DFT results

Zn₃Se₂S [Cc, monoclinic]
functional: r2SCAN meta-GGA
net magnetization: 0.0 μB/atom